Relaxed structures from a DFT study of a regular Si-Si bond near the interface of SiO2 on Si0.75Ge0.25(001) strained to Si

They can include metastable forms and reference structures, such as a clean host or a free molecule. Learned potentials proposed many of the starting structures, and made any amorphous part.

A periodic cell (20 Ge, 6 H, 69 O and 113 Si atoms, charge +2), relaxed in r2SCAN:
208
Lattice="10.8886 0 0 0 10.8886 0 0.5327 0.1803 30.2467" pbc="T T T"
O 2.844 8.23 0.143
O 8.368 2.736 0.241
Si 1.681 7.133 0.545
Si 4.44 4.13 0.592
Si 3.968 9.35 0.6
Si 1.315 1.291 0.656
Si 7.292 1.585 0.719
Si 7.484 7.395 0.728
Si 9.175 9.122 0.715
Si 9.482 3.812 0.805
Si 2.854 5.447 1.813
Si 2.867 0.078 1.949
Si 5.622 8.233 1.919
Si 5.727 2.797 2.027
Si 8.358 5.555 1.955
Si 0.134 8.24 1.95
Si 0.109 2.642 2.141
Si 8.344 10.879 2.076
Si 4.243 6.809 3.217
Si 4.266 1.439 3.288
Si 1.553 4.11 3.278
Si 9.747 6.84 3.346
Si 1.517 9.592 3.308
Si 7.041 4.178 3.362
Si 6.9 9.584 3.373
Si 9.668 1.322 3.475
Si 2.924 8.213 4.642
Si 2.939 2.811 4.686
Ge 0.201 5.455 4.736
Ge 5.586 5.494 4.719
Si 8.352 8.229 4.696
Ge 5.567 0.069 4.764
Si 8.367 2.799 4.766
Ge 0.183 10.869 4.824
Ge 1.589 1.45 6.108
Ge 6.991 1.446 6.147
Si 4.258 4.127 6.129
Si 9.729 4.109 6.145
Ge 1.591 6.874 6.104
Ge 6.998 6.878 6.109
Si 4.221 9.548 6.106
Si 9.672 9.525 6.161
Si 2.922 0.048 7.51
Si 8.362 0.048 7.54
Si 0.21 2.786 7.537
Si 5.625 2.808 7.543
Si 2.939 5.503 7.534
Si 8.372 5.484 7.501
Si 0.185 8.208 7.525
Si 5.612 8.244 7.51
Si 1.551 9.592 8.848
Si 4.268 1.429 8.856
Si 9.735 1.425 8.873
Si 1.589 4.129 8.88
Si 7.039 4.133 8.875
Si 9.707 6.85 8.858
Si 4.269 6.9 8.886
Si 6.993 9.571 8.871
Si 8.371 8.22 10.239
Ge 5.62 0.06 10.269
Si 2.958 2.786 10.268
Si 8.431 2.808 10.271
Ge 0.188 5.487 10.264
Ge 5.652 5.502 10.259
Si 2.927 8.308 10.26
Ge 0.185 10.921 10.295
Ge 7.063 1.431 11.632
Si 4.304 4.133 11.648
Ge 1.542 6.949 11.622
Ge 1.615 1.416 11.677
Si 9.773 4.123 11.706
Ge 7.036 6.88 11.681
Si 9.685 9.541 11.656
Si 4.244 9.641 11.701
Si 2.952 5.574 12.935
Si 5.714 2.806 13.022
Si 5.625 8.278 13.02
Si 8.358 10.887 13.044
Si 0.278 2.779 13.09
Si 8.424 5.498 13.075
Si 11.024 8.236 13.087
Si 2.938 0.098 13.184
Si 9.76 1.348 14.335
Si 1.702 4.222 14.334
Si 4.279 6.912 14.329
Si 7.089 4.13 14.407
Si 6.957 9.568 14.429
Si 4.373 1.544 14.461
Si 9.683 6.878 14.495
Si 1.524 9.535 14.46
Si 3.618 3.504 15.553
Si 8.439 2.696 15.724
Ge 5.484 5.366 15.69
Ge 11.126 5.448 15.761
Si 2.872 8.119 15.79
Si 11.064 10.914 15.802
Si 8.224 8.181 15.866
Ge 5.613 10.956 15.865
O 1.203 1.122 16.527
Si 10.105 3.718 17.007
Si 7.278 1.212 17.13
Si 4.004 9.67 17.098
Si 1.74 6.552 17.2
Si 9.401 9.799 17.176
Ge 6.719 6.992 17.43
O 8.331 10.956 17.646
Si 0.814 2.167 17.73
H 3.038 10.608 17.732
Si 3.279 3.888 17.775
O 2.739 5.434 17.861
H 9.584 4.22 18.287
O 6.642 2.022 18.385
O 2.153 2.859 18.372
O 0.947 7.279 18.41
O 4.72 3.856 18.518
O 9.876 9.024 18.533
Si 5.287 8.536 18.642
O 10.959 1.232 18.823
O 7.327 4.446 19.128
O 9.42 6.438 19.122
Si 6.128 3.347 19.157
Si 10.486 7.67 19.205
Si 7.856 5.983 19.361
O 5.955 9.749 19.542
O 4.61 7.503 19.725
Si 10.776 1.159 20.428
O 5.784 2.985 20.671
O 10.906 8.036 20.717
O 9.191 1.079 20.784
O 0.565 2.485 21.019
O 7.667 6.28 20.954
Si 5.583 10.302 21.039
O 0.586 10.676 20.952
O 4.593 0.687 21.073
O 3.186 2.857 21.315
Si 4.443 7.581 21.349
Si 4.649 2.237 21.547
O 1.509 4.851 21.673
O 2.922 7.166 21.687
Si 10.854 9.355 21.66
O 6.951 10.769 21.734
O 4.821 9.092 21.805
Si 8.51 0.165 21.945
Si 1.706 3.235 21.872
O 9.288 9.636 21.983
O 5.421 6.566 22.126
Si 6.925 6.048 22.387
Si 2.249 5.982 22.562
O 6.933 4.488 22.84
O 0.781 9.09 23.02
O 5.166 2.451 23.068
O 8.718 0.944 23.334
O 3.433 5.196 23.338
O 1.478 2.744 23.39
O 7.576 6.919 23.592
O 1.287 6.609 23.693
Si 6.173 3.462 23.849
H 1.967 3.166 24.105
Si 0.599 7.984 24.184
O 9.931 7.693 24.388
O 7.193 2.565 24.722
Si 8.072 1.209 24.777
O 5.326 4.363 24.896
Si 3.904 5.113 24.868
Si 8.508 7.183 24.889
O 7.162 10.806 25.18
O 4.03 6.579 25.526
O 2.746 4.202 25.554
O 1.227 8.515 25.562
O 8.69 5.789 25.717
O 9.301 1.436 25.806
O 7.915 8.335 25.878
H 2.744 10.519 25.93
O 5.405 8.85 25.954
Si 6.866 9.54 26.147
O 0.754 2.706 26.425
Si 4.51 7.668 26.624
Si 2.085 9.399 26.608
Si 10.148 2.257 26.897
Si 2.042 3.575 26.855
O 9.349 3.63 27.246
Si 8.967 5.209 27.198
O 3.206 8.395 27.258
O 3.131 2.626 27.584
O 5.311 4.171 27.643
O 5.373 6.853 27.745
O 6.945 10.155 27.66
O 1.665 4.807 27.828
O 1.104 10.001 27.757
O 5.414 1.471 27.946
O 10.197 6.058 27.875
O 7.615 5.416 28.061
O 10.355 1.233 28.151
Si 4.595 2.834 28.225
Si 6.028 5.48 28.298
Si 6.188 0.252 28.687
Si 0.594 5.582 28.74
Si 11.04 10.793 28.782
O 9.935 9.761 29.393
O 1.384 6.796 29.475
H 7.738 7.338 29.542
O 5.121 10.248 29.526
O 7.26 0.953 29.679
O 4.454 3.124 29.827
O 10.935 4.531 29.837
H 2.36 2.403 29.898
O 5.781 5.402 29.916
O 0.978 0.333 30.114

A periodic cell (20 Ge, 6 H, 69 O and 113 Si atoms, charge +2), relaxed in r2SCAN:
208
Lattice="10.8886 0 0 0 10.8886 0 0.5327 0.1803 30.2467" pbc="T T T"
O 2.824 8.209 0.147
O 8.346 2.717 0.246
Si 4.418 4.118 0.603
Si 1.663 7.114 0.557
Si 3.948 9.333 0.595
Si 1.286 1.283 0.668
Si 7.265 1.572 0.73
Si 7.46 7.378 0.722
Si 9.148 9.108 0.707
Si 9.463 3.792 0.806
Si 2.829 5.427 1.827
Si 2.84 0.056 1.944
Si 8.331 5.536 1.948
Si 0.104 8.22 1.948
Si 5.597 8.212 1.916
Si 5.696 2.777 2.038
Si 8.315 10.857 2.079
Si 0.079 2.627 2.153
Si 4.22 6.788 3.221
Si 4.231 1.411 3.292
Si 1.522 4.087 3.29
Si 9.716 6.817 3.344
Si 1.491 9.568 3.303
Si 7.016 4.159 3.363
Si 6.87 9.558 3.375
Si 9.638 1.298 3.479
Si 2.891 8.184 4.64
Si 2.895 2.77 4.692
Ge 0.16 5.427 4.74
Ge 5.555 5.468 4.724
Si 8.316 8.198 4.696
Ge 5.528 0.036 4.766
Si 8.331 2.773 4.766
Ge 0.151 10.838 4.819
Ge 1.543 1.408 6.126
Ge 6.952 1.416 6.143
Si 4.216 4.089 6.117
Ge 1.558 6.841 6.101
Ge 6.969 6.846 6.12
Si 4.185 9.511 6.11
Si 9.688 4.077 6.152
Si 9.644 9.49 6.152
Si 0.152 2.748 7.548
Si 5.57 2.772 7.531
Si 8.333 5.446 7.517
Si 2.893 5.454 7.523
Si 0.145 8.168 7.517
Si 5.572 8.206 7.517
Si 2.874 10.881 7.52
Si 8.329 10.902 7.519
Si 4.218 1.385 8.844
Si 9.667 1.385 8.886
Si 1.541 4.089 8.88
Si 6.974 4.092 8.872
Si 4.231 6.833 8.876
Si 9.687 6.811 8.866
Si 1.509 9.522 8.866
Si 6.975 9.537 8.856
Si 8.339 8.178 10.232
Ge 5.6 10.923 10.232
Si 2.901 2.736 10.257
Si 8.327 2.76 10.277
Ge 11.04 5.441 10.284
Ge 5.6 5.451 10.277
Si 2.882 8.2 10.259
Ge 11.015 10.872 10.278
Si 4.26 9.546 11.602
Ge 1.552 1.363 11.657
Ge 6.943 1.419 11.687
Si 4.244 4.064 11.652
Si 9.675 4.085 11.679
Ge 1.544 6.835 11.694
Ge 7.014 6.83 11.678
Si 9.637 9.502 11.657
Si 11.047 2.732 13.026
Si 2.943 5.422 13.044
Si 5.607 8.229 13.001
Si 8.267 10.844 13.024
Si 2.965 10.885 13.021
Si 5.576 2.794 13.129
Si 8.354 5.441 13.111
Si 10.988 8.183 13.068
Si 9.594 1.383 14.281
Si 4.363 6.796 14.34
Si 1.695 9.38 14.297
Si 1.551 4.068 14.364
Si 6.902 9.541 14.443
Si 4.22 1.404 14.462
Si 6.979 4.129 14.511
Si 9.652 6.842 14.489
O 1.118 10.313 15.506
Si 2.942 8.017 15.684
Si 8.329 2.675 15.766
Ge 11.073 5.417 15.781
Si 8.251 8.2 15.845
Si 2.947 2.852 15.856
Ge 5.734 5.645 15.892
Ge 5.539 10.917 15.889
Si 10.686 0.256 15.965
Si 9.999 3.73 17.021
O 2.112 2.132 17.095
Si 4.101 4.493 17.101
Si 1.778 6.545 17.108
Si 3.95 9.573 17.072
Si 7.194 1.168 17.2
Si 9.278 9.787 17.199
Si 0.515 1.903 17.383
Ge 6.892 7.147 17.518
O 2.904 5.481 17.652
H 2.938 10.464 17.702
O 8.15 10.846 17.753
O 4.911 3.935 18.387
H 9.591 4.144 18.369
O 1.046 7.248 18.375
O 6.71 2.028 18.485
O 9.928 8.991 18.468
Si 5.31 8.575 18.644
O 11.136 1.278 18.843
Si 6.234 3.418 19.16
O 7.458 4.49 19.162
O 9.553 6.433 19.191
Si 10.599 7.686 19.18
Si 7.976 6.027 19.407
O 5.892 9.862 19.486
O 4.709 7.531 19.759
Si 10.861 1.255 20.427
O 9.266 1.16 20.75
O 5.771 3.141 20.659
O 11.051 8.139 20.659
O 0.581 2.618 21
O 7.728 6.339 20.984
Si 5.599 10.406 20.999
O 0.664 10.787 20.999
O 4.623 0.797 21.052
O 3.189 2.947 21.287
Si 4.517 7.661 21.378
Si 4.657 2.347 21.521
Si 10.918 9.434 21.63
O 7.001 10.856 21.633
O 1.545 4.965 21.677
O 2.996 7.254 21.722
O 4.876 9.189 21.793
Si 8.56 0.218 21.878
Si 1.725 3.348 21.864
O 9.331 9.681 21.875
O 5.489 6.663 22.182
Si 6.985 6.112 22.418
Si 2.306 6.069 22.579
O 6.973 4.551 22.864
O 5.172 2.537 23.045
O 0.78 9.153 23.021
O 8.742 0.936 23.305
O 3.471 5.247 23.35
O 1.491 2.84 23.374
O 7.659 6.976 23.609
O 1.346 6.692 23.712
Si 6.197 3.509 23.846
H 1.986 3.24 24.097
Si 0.645 8.06 24.2
O 9.993 7.738 24.468
Si 8.084 1.21 24.743
O 7.21 2.571 24.683
O 5.354 4.392 24.913
Si 3.925 5.131 24.885
Si 8.559 7.221 24.928
O 7.169 10.812 25.159
O 2.763 4.204 25.549
O 1.307 8.623 25.546
O 4.029 6.586 25.566
O 8.705 5.812 25.736
O 9.306 1.438 25.779
O 7.945 8.364 25.91
O 5.425 8.845 25.951
H 2.814 10.603 26.047
Si 6.876 9.557 26.144
O 0.751 2.705 26.398
Si 4.527 7.68 26.648
Si 2.134 9.455 26.652
Si 2.034 3.577 26.84
Si 10.148 2.254 26.877
O 9.351 3.627 27.233
Si 8.959 5.203 27.209
O 3.236 8.424 27.29
O 3.107 2.626 27.586
O 5.277 4.177 27.654
O 6.934 10.181 27.653
O 1.639 4.806 27.808
O 5.387 6.862 27.77
O 1.115 10.002 27.795
O 10.173 6.053 27.911
O 5.387 1.474 27.955
O 10.349 1.227 28.13
O 7.6 5.384 28.063
Si 4.566 2.836 28.234
Si 6.016 5.473 28.313
Si 6.163 0.253 28.69
Si 0.58 5.562 28.75
Si 11.019 10.793 28.79
O 9.908 9.757 29.386
O 1.376 6.77 29.485
H 7.711 7.322 29.537
O 5.102 10.231 29.519
O 7.228 0.947 29.69
O 4.421 3.121 29.834
O 10.932 4.496 29.84
H 2.333 2.387 29.904
O 5.769 5.387 29.931
O 0.922 0.338 30.14

A periodic cell (40 Ge, 12 H, 138 O and 226 Si atoms, charge +2), relaxed in HSE06:
416
Lattice="10.8886 10.8886 0 -10.8886 10.8886 0 0.5327 0.1803 30.2467" pbc="T T T"
O -8.063 8.194 0.177
O 2.828 8.194 0.167
O -2.556 2.707 0.275
O -2.556 13.597 0.278
Si 1.669 7.103 0.605
Si -6.946 9.317 0.644
Si 3.957 9.311 0.624
Si -6.459 15.022 0.638
Si 4.416 15.01 0.641
Si 1.67 17.986 0.611
Si -9.6 12.161 0.711
Si 1.289 12.159 0.72
Si -3.426 7.371 0.784
Si -1.734 9.105 0.759
Si 7.256 12.449 0.769
Si -3.629 12.45 0.779
Si -3.42 18.261 0.778
Si -1.729 19.996 0.752
Si -1.444 3.777 0.857
Si -1.438 14.665 0.852
Si 2.833 5.423 1.853
Si 5.593 8.197 1.947
Si 2.83 16.307 1.859
Si -2.568 5.516 1.993
Si -5.3 8.199 1.955
Si 0.102 8.202 1.976
Si -8.069 10.915 1.984
Si 2.837 10.915 1.968
Si -2.562 16.405 1.986
Si 0.1 19.087 1.975
Si -2.583 10.848 2.11
Si 8.3 10.845 2.1
Si 5.682 13.647 2.054
Si -5.203 13.654 2.058
Si 0.06 2.602 2.181
Si 0.066 13.498 2.183
Si 1.516 4.066 3.31
Si -6.681 6.776 3.267
Si 4.212 6.78 3.263
Si 1.484 9.55 3.344
Si -6.677 12.291 3.32
Si 4.214 12.286 3.318
Si 1.515 14.957 3.318
Si -3.897 4.138 3.402
Si -1.183 6.804 3.379
Si -9.417 9.542 3.352
Si -4.026 9.547 3.409
Si 6.86 9.545 3.405
Si -3.886 15.032 3.403
Si -1.185 17.692 3.379
Si -1.261 12.173 3.522
Si 9.616 12.166 3.518
Ge 0.149 5.403 4.749
Si -8.02 8.161 4.663
Si -2.587 8.182 4.712
Si 2.877 8.17 4.66
Si -8.012 13.643 4.711
Si 2.876 13.636 4.709
Ge -5.349 16.337 4.742
Ge 5.528 16.325 4.746
Si -2.592 19.069 4.711
Si -2.584 2.746 4.78
Ge 0.14 10.824 4.838
Ge -5.378 10.91 4.779
Ge 5.509 10.906 4.777
Si -2.57 13.643 4.785
Ge 0.147 16.293 4.753
Ge 0.119 21.701 4.838
Ge -3.949 6.829 6.135
Ge 1.537 6.826 6.122
Si -6.73 9.496 6.127
Si 4.161 9.501 6.137
Ge -9.375 12.275 6.142
Si -6.694 14.967 6.145
Ge -3.944 17.724 6.15
Ge 1.532 17.707 6.134
Si -1.227 4.055 6.161
Si -1.268 9.479 6.178
Ge -3.956 12.291 6.169
Ge 1.527 12.282 6.163
Ge 6.922 12.286 6.174
Si -1.217 14.949 6.178
Si 4.181 14.952 6.152
Si -1.284 20.357 6.188
Si 0.114 2.718 7.542
Si -2.59 5.416 7.505
Si 2.873 5.442 7.531
Si -5.352 8.184 7.516
Si 0.117 8.152 7.519
Si 5.543 8.196 7.531
Si -8.048 10.858 7.515
Si -2.587 10.88 7.534
Si 2.856 10.865 7.54
Si 8.28 10.868 7.543
Si -5.34 13.645 7.535
Si 5.53 13.626 7.546
Si -2.579 16.314 7.522
Si 2.858 16.31 7.543
Si 0.101 19.027 7.527
Si 0.131 13.621 7.567
Si -1.252 6.795 8.849
Si -6.707 12.26 8.836
Si 1.505 4.065 8.863
Si 4.196 6.832 8.9
Si -3.963 9.517 8.864
Si 1.481 9.505 8.879
Si 6.913 9.524 8.91
Si -1.248 12.259 8.905
Si 4.187 12.252 8.895
Si 9.619 12.254 8.894
Si -3.935 14.962 8.886
Si 1.508 14.954 8.926
Si 6.929 14.959 8.87
Si -1.246 17.677 8.895
Si 4.194 17.699 8.886
Si 1.473 20.384 8.863
Ge 0.101 5.41 10.227
Si -2.598 8.152 10.208
Ge -5.358 10.898 10.222
Si -8.016 13.616 10.226
Si -2.603 19.042 10.244
Si 2.826 19.051 10.247
Si 2.847 8.195 10.277
Ge 0.11 10.857 10.28
Ge 5.527 10.886 10.312
Si -2.586 13.632 10.283
Si 2.882 13.61 10.291
Si 8.256 13.614 10.261
Ge -5.311 16.329 10.267
Ge 0.097 16.3 10.309
Ge 5.562 16.313 10.271
Ge 0.086 21.728 10.255
Si -1.298 4.088 11.618
Ge 1.477 6.796 11.647
Si -6.71 9.517 11.597
Si -1.296 9.472 11.621
Ge -9.374 12.246 11.615
Si -6.682 14.944 11.637
Ge -3.931 6.822 11.671
Si 4.153 9.532 11.721
Si 9.598 9.478 11.654
Ge 1.528 12.236 11.688
Ge -3.987 12.273 11.66
Ge 6.895 12.3 11.739
Si -1.263 14.943 11.729
Si 4.224 14.949 11.697
Ge -3.93 17.703 11.71
Ge 1.503 17.695 11.715
Si 0.071 2.718 12.91
Si 2.895 5.423 13
Si 0.038 8.122 13.001
Si -5.356 8.217 12.975
Si -8.038 10.84 13.008
Si -2.668 10.806 12.974
Si 8.244 10.813 13.027
Si 0.134 13.586 13.045
Si -2.578 5.425 13.072
Si 5.54 8.184 13.051
Si -5.345 13.661 13.079
Si -2.599 16.31 13.135
Si 2.903 16.298 13.074
Si 0.034 19.032 13.059
Si 2.849 10.883 13.161
Si 5.534 13.671 13.192
Si 1.43 4.084 14.244
Si -1.289 12.153 14.243
Si 1.402 9.421 14.347
Si 9.638 12.223 14.258
Si 1.467 20.362 14.346
Si 4.199 6.811 14.395
Si -4.02 9.5 14.396
Si 6.877 9.513 14.444
Si -6.622 12.165 14.381
Si 1.541 14.914 14.4
Si 4.255 17.759 14.358
Si -1.292 6.828 14.452
Si -3.969 14.954 14.511
Si 6.988 15.034 14.519
Si -1.259 17.684 14.511
Si 4.17 12.302 14.576
Si 2.542 2.409 15.439
Si -0.016 10.749 15.615
Si 11.021 10.907 15.6
Ge 0.189 5.466 15.75
Si 2.808 8.146 15.725
Si -2.524 13.512 15.683
Si 8.414 13.556 15.735
Si 2.806 19.021 15.711
Ge -5.129 5.752 15.848
Si -2.65 8.218 15.814
Si 8.247 8.197 15.829
Ge 0.188 16.273 15.797
Ge 5.507 5.475 15.899
Ge -5.325 10.863 15.892
Ge 5.591 10.918 15.912
Si 2.992 13.845 15.956
O 1.314 1.32 16.198
O 1.035 11.786 16.318
Si -0.81 3.757 17.02
Si -0.847 14.504 16.976
O 2.661 2.996 17.126
Si 1.739 6.617 17.132
Si -6.951 9.592 17.103
Si 3.953 9.627 17.1
Si -1.526 9.775 17.109
Si 9.461 9.798 17.106
Si -3.639 12.059 17.113
Si 4.191 15.479 17.069
Si 1.79 17.43 17.11
Si 7.312 12.064 17.163
Si 3.858 4.393 17.384
Si 0.979 2.352 17.522
Ge 6.813 7.083 17.484
Ge -3.988 7.196 17.52
Si 0.777 12.901 17.466
O 2.282 13.519 17.454
O -2.591 10.917 17.636
O 8.431 10.953 17.643
O 3.017 16.486 17.634
H -7.905 10.548 17.738
O 2.79 5.523 17.8
H 2.997 10.557 17.757
H -1.318 14.899 18.316
O 5.017 14.853 18.32
H -1.19 4.091 18.401
O 0.999 7.302 18.389
O -4.205 12.925 18.371
O 1.064 18.063 18.417
O -0.833 19.896 18.397
O -1.003 9.005 18.454
O 6.819 12.915 18.456
Si 5.297 8.558 18.625
O -6.08 14.763 18.559
Si -5.576 8.587 18.655
O 0.7 1.401 18.771
O 0.275 12.12 18.785
O -3.349 4.489 19.126
Si 6.31 14.31 19.106
O -3.464 15.37 19.11
O -1.377 17.36 19.142
O -1.339 6.447 19.203
Si -0.332 7.727 19.192
Si -4.638 14.256 19.163
Si -0.274 18.561 19.154
Si -2.915 6.043 19.402
O 5.957 9.844 19.413
Si -2.938 16.906 19.378
O -5.015 9.892 19.486
O -6.14 7.545 19.787
O 4.726 7.559 19.795
Si 0.202 1.288 20.356
Si 0.012 12.148 20.379
O 9.486 12.118 20.627
O 5.824 14.037 20.599
O 0.156 19.031 20.633
O 0.123 8.177 20.667
O -1.574 12.091 20.748
O -4.966 13.907 20.68
Si 5.712 10.446 20.906
O -10.082 10.769 20.877
O 0.66 13.514 20.903
O 0.774 2.646 20.963
O -3.165 6.321 20.984
Si -5.27 10.411 21.008
O 0.687 10.801 20.985
O 4.694 11.692 20.975
O -3.139 17.162 20.972
O -6.272 11.672 21.111
O 3.247 13.838 21.248
O -7.557 13.921 21.274
Si -6.331 7.665 21.401
Si 4.609 7.722 21.414
O 7.138 10.982 21.405
Si 4.715 13.239 21.459
Si 0.033 9.47 21.64
O -3.857 10.895 21.582
Si -6.141 13.222 21.553
Si 0.103 20.352 21.565
O 1.661 5.028 21.659
O 1.594 15.855 21.651
O 3.034 18.151 21.731
O 3.088 7.351 21.802
O -5.958 9.189 21.817
O 5.056 9.241 21.778
O 9.426 9.796 21.793
Si 8.678 11.225 21.75
Si 1.778 14.237 21.809
Si 1.87 3.42 21.862
O -1.542 9.746 21.902
Si -2.309 11.168 21.873
O -5.369 6.671 22.215
O 5.566 6.707 22.21
Si -3.875 6.112 22.435
Si -3.842 17.001 22.434
Si 2.374 6.14 22.604
Si 2.323 16.966 22.571
O -3.905 4.554 22.88
O -3.904 15.452 22.909
O 0.786 9.182 23.024
O 5.223 13.406 22.983
O 0.824 20.079 22.966
O -5.663 13.424 23.077
O 8.755 11.924 23.193
O -2.186 11.89 23.298
O 1.515 13.704 23.303
O 1.611 2.885 23.351
O 3.507 5.297 23.387
O 3.463 16.148 23.368
O -3.175 6.968 23.611
O -3.113 17.861 23.588
O 1.358 6.732 23.694
O 1.326 17.61 23.654
Si 6.203 14.379 23.833
Si -4.669 14.412 23.898
H 2.012 3.312 24.114
H 1.948 14.112 24.058
Si 0.663 8.095 24.211
Si 0.69 19.001 24.166
O -0.869 7.761 24.491
O -0.846 18.723 24.49
Si 8.132 12.11 24.674
O 7.216 13.44 24.66
O -3.668 13.479 24.743
Si -2.801 12.113 24.768
Si 3.937 5.159 24.929
O 5.324 15.221 24.896
O -5.539 15.283 24.943
Si 3.918 16.001 24.902
Si -2.261 18.138 24.939
Si -2.302 7.235 24.95
O 7.26 10.795 25.097
O -3.708 10.821 25.175
O 1.349 8.658 25.536
O 1.417 19.573 25.465
O 2.753 4.251 25.571
O 4.064 6.616 25.587
O 2.736 15.101 25.555
O 4.069 17.451 25.575
O 9.375 12.354 25.673
O -2.096 16.737 25.743
O -2.156 5.834 25.759
O -1.558 12.329 25.77
O -2.93 8.388 25.904
O 7.965 8.374 25.902
O -5.445 8.828 25.965
O 5.462 8.863 25.955
Si 6.913 9.585 26.133
H -8.017 10.634 26.145
H 2.811 10.648 26.085
Si -4.009 9.568 26.169
O 0.781 2.707 26.396
O 0.76 13.582 26.407
Si -6.338 7.659 26.665
Si 4.561 7.709 26.672
Si -8.721 9.459 26.668
Si 2.145 9.482 26.676
Si -0.717 2.242 26.84
Si 2.048 3.587 26.868
Si -0.731 13.137 26.89
Si 2.032 14.464 26.861
O -1.526 3.609 27.19
Si -1.91 5.188 27.223
O -1.525 14.519 27.216
Si -1.898 16.101 27.221
O -7.641 8.395 27.284
O 3.265 8.458 27.287
O 6.944 10.241 27.619
O -7.748 13.531 27.578
O 3.12 13.523 27.584
O -3.976 10.194 27.668
O 5.299 15.05 27.666
O -5.585 15.071 27.669
O -5.48 6.838 27.777
O 5.403 6.87 27.784
O 1.099 9.992 27.801
O 1.625 15.676 27.833
O 1.085 20.837 27.769
O 1.635 4.784 27.854
O -0.698 6.022 27.929
O -0.696 16.933 27.946
O -5.503 12.364 28.002
O 5.362 12.351 28.001
O -3.279 16.291 28.028
O -3.276 5.36 28.061
O -0.544 12.095 28.123
O 10.338 12.062 28.053
Si -6.304 13.739 28.264
Si 4.566 13.728 28.266
Si 6.033 16.34 28.34
Si -4.854 16.368 28.335
Si -4.732 11.139 28.741
Si 6.167 11.138 28.719
Si 0.58 5.541 28.806
Si 0.127 10.785 28.817
Si 11.022 10.775 28.779
Si 0.585 16.43 28.804
O -0.971 9.754 29.428
O 9.927 9.76 29.424
O 1.383 6.744 29.527
O 5.14 10.186 29.536
O 1.396 17.623 29.53
H -3.171 7.306 29.599
O -5.784 10.221 29.563
H -3.163 18.199 29.592
O -3.66 11.828 29.724
O 7.229 11.836 29.708
O -6.469 14.048 29.845
O 4.4 14.039 29.847
O 0.019 4.484 29.879
O 0.026 15.365 29.871
O -5.092 16.272 29.943
O 5.783 16.258 29.946
H 2.396 2.409 30.012
H 2.366 13.27 29.979
O 0.939 11.243 30.133
O -9.924 11.269 30.069
